Simulation summary

Q: What does r²SCAN give for tetragonal Cu1 Mn5 O8 (I4̄m2)?
A: The maximum local magnetic moment is 3.88 Bohr magnetons, the magnetisation μ_0M is 0.78 T, the modulus of the electron spin polarization P(E_F) is 100 % and the energy of the lowest non-ferromagnetic order relative to the ferromagnetic state is -29 meV per magnetic atom.

Task: estimate the r2SCAN+U result for cubic Fe3 O12 Re1 Sr4 (Im3̄m).
Answer: maximum local magnetic moment 3.90 Bohr magnetons, magnetisation μ_0M 0.00 T and energy of the lowest non-ferromagnetic order relative to the ferromagnetic state -171 meV per magnetic atom

Task: estimate the r²SCAN result for cubic quadruple perovskite CaMn₇O₁₂.
Answer: maximum local magnetic moment 3.37 Bohr magnetons, magnetisation μ_0M 1.58 T and modulus of the electron spin polarization P(E_F) 100 %

Task: estimate the r2SCAN+U result for Fe4SiO5(PO4)F (Pmn21).
Answer: maximum local magnetic moment 3.84 Bohr magnetons, magnetisation μ_0M 0.00 T and energy of the lowest non-ferromagnetic order relative to the ferromagnetic state -53 meV per magnetic atom

Experiment gives Br1 Cr2 Cu1 Se3 (phase not stated) a saturation moment per atom of 0.749 μB (4 K, at 10 kOe).
Task: estimate the r²SCAN result for rhombohedral Br1 Cr2 Cu1 Se3 (R3̄m).
Answer: maximum local magnetic moment 2.96 Bohr magnetons, magnetisation μ_0M 0.48 T, modulus of the electron spin polarization P(E_F) 98 % and energy of the lowest non-ferromagnetic order relative to the ferromagnetic state 16 meV per magnetic atom

Q: What does r2SCAN+U give for Ba3Fe2O7 (Ccce)?
A: The maximum local magnetic moment is 3.36 Bohr magnetons, the magnetisation μ_0M is 0.55 T and the energy of the lowest non-ferromagnetic order relative to the ferromagnetic state is 1 meV per magnetic atom.

Q: What does r²SCAN give for orthorhombic Ga1 Ir4 V1 W2 (Pmm2)?
A: The maximum local magnetic moment is 1.09 Bohr magnetons, the magnetisation μ_0M is 0.00 T, the modulus of the electron spin polarization P(E_F) is 0.0 % and the energy of the lowest non-ferromagnetic order relative to the ferromagnetic state is -46 meV per magnetic atom.

Q: What does r2SCAN+U give for Cs5Co2O6(O2) (C2/m)?
A: The maximum local magnetic moment is 2.83 Bohr magnetons, the magnetisation μ_0M is 0.00 T and the energy of the lowest non-ferromagnetic order relative to the ferromagnetic state is -116 meV per magnetic atom.

When Ge1 Mn1 N2 (phase not stated) is measured, the ordered moment is 4.8 μB (for Mn, 4.2 K).
Task: estimate the r2SCAN+rVV10 result for tetragonal Ge1 Mn1 N2 (P4̄m2).
Answer: maximum local magnetic moment 3.65 Bohr magnetons, magnetisation μ_0M 0.00 T and energy of the lowest non-ferromagnetic order relative to the ferromagnetic state -463 meV per magnetic atom

Q: What does r²SCAN give for rhombohedral Ba3 Co1 O4 (R3̄c)?
A: The maximum local magnetic moment is 2.22 Bohr magnetons, the magnetisation μ_0M is 0.23 T and the energy of the lowest non-ferromagnetic order relative to the ferromagnetic state is 1 meV per magnetic atom.

Q: What does r2SCAN+U give for rhombohedral Al1 Cr1 O2 (R3̄m)?
A: The maximum local magnetic moment is 2.98 Bohr magnetons, the magnetisation μ_0M is 0.00 T, the modulus of the electron spin polarization P(E_F) is 0.0 % and the energy of the lowest non-ferromagnetic order relative to the ferromagnetic state is -415 meV per magnetic atom.

Q: What does r2SCAN+U give for monoclinic Co1 K1 Na1 O3 (P2₁)?
A: The maximum local magnetic moment is 2.88 Bohr magnetons, the magnetisation μ_0M is 0.00 T and the energy of the lowest non-ferromagnetic order relative to the ferromagnetic state is -237 meV per magnetic atom.

Task: estimate the r2SCAN+rVV10 result for monoclinic Cu2 K1 O4 (C2/m).
Answer: maximum local magnetic moment 0.17 Bohr magnetons, magnetisation μ_0M 0.11 T, modulus of the electron spin polarization P(E_F) 100 % and energy of the lowest non-ferromagnetic order relative to the ferromagnetic state 30 meV per magnetic atom

Task: estimate the r2SCAN+U result for orthorhombic Fe1 Nd1 O4 Sr1 (Cmcm) (remark: 4f moments left out).
Answer: maximum local magnetic moment 3.84 Bohr magnetons, magnetisation μ_0M 0.00 T and energy of the lowest non-ferromagnetic order relative to the ferromagnetic state -235 meV per magnetic atom

Task: estimate the HSE06 result for orthorhombic Cr6 O8 Th1 (Cmmm).
Answer: maximum local magnetic moment 2.89 Bohr magnetons and magnetisation μ_0M 0.00 T

Task: estimate the r2SCAN+U result for NaNiZr2F11 (C2/m).
Answer: maximum local magnetic moment 1.77 Bohr magnetons, magnetisation μ_0M 0.00 T and energy of the lowest non-ferromagnetic order relative to the ferromagnetic state -1 meV per magnetic atom

Task: estimate the r2SCAN+U result for orthorhombic Ge1 Mn1 O4 Zn1 (Pnma).
Answer: maximum local magnetic moment 4.23 Bohr magnetons, magnetisation μ_0M 0.00 T and energy of the lowest non-ferromagnetic order relative to the ferromagnetic state -15 meV per magnetic atom

Task: estimate the r²SCAN result for trigonal Cu3 Sr6 Y1 (P3̄m1).
Answer: maximum local magnetic moment 0.08 Bohr magnetons, magnetisation μ_0M 0.01 T and modulus of the electron spin polarization P(E_F) 6 %

Task: estimate the PBEsol result for MoFe3 (P63/mmc).
Answer: maximum local magnetic moment 0.41 Bohr magnetons, magnetisation μ_0M 0.28 T, modulus of the electron spin polarization P(E_F) 29 % and energy of the lowest non-ferromagnetic order relative to the ferromagnetic state 5 meV per magnetic atom

Task: estimate the r²SCAN result for tetragonal C7 Fe4 Si2 Ta7 (I4/mmm).
Answer: maximum local magnetic moment 2.05 Bohr magnetons, magnetisation μ_0M 0.00 T, modulus of the electron spin polarization P(E_F) 0.0 % and energy of the lowest non-ferromagnetic order relative to the ferromagnetic state -13 meV per magnetic atom

Q: What does r²SCAN give for tetragonal Al1 Mn2 Rh4 Sb1 (P4/mmm)?
A: The maximum local magnetic moment is 4.01 Bohr magnetons, the magnetisation μ_0M is 1.01 T, the modulus of the electron spin polarization P(E_F) is 74 % and the energy of the lowest non-ferromagnetic order relative to the ferromagnetic state is 26 meV per magnetic atom.

Task: estimate the r²SCAN result for tetragonal O4 Sc1 Sr2 (I4/mmm).
Answer: maximum local magnetic moment 0.31 Bohr magnetons, magnetisation μ_0M 0.11 T, modulus of the electron spin polarization P(E_F) 100 % and energy of the lowest non-ferromagnetic order relative to the ferromagnetic state 14 meV per magnetic atom

Experiment gives Fe2 O3 (α, corundum, R-3c) an ordered moment of 5 μB (for Fe, approximate, neutron diffraction). Experiment gives Fe2 O3 (γ, inverse spinel, Fd-3m) a saturation magnetisation of 0.519 T.
Task: estimate the PBE+U result for monoclinic Fe2 O3 (C2/m).
Answer: maximum local magnetic moment 3.80 Bohr magnetons, magnetisation μ_0M 0.00 T and energy of the lowest non-ferromagnetic order relative to the ferromagnetic state -310 meV per magnetic atom

Q: What does r2SCAN+U give for rhombohedral Al1 Cr1 O6 V2 (R3)?
A: The maximum local magnetic moment is 2.35 Bohr magnetons, the magnetisation μ_0M is 0.12 T and the energy of the lowest non-ferromagnetic order relative to the ferromagnetic state is -28.4 meV per magnetic atom.